First-principles data

PET-OMat-S (machine-learned potential) gives Sr4ZrTiMn2O12 (No. 139) (remark: not the ground state; doubtful: the cell and its end members may not have kept one structure) an energy of mixing from Sr2TiMnO6 and Sr2ZrMnO6 in the P4/mmm structure of -2.212 meV/atom.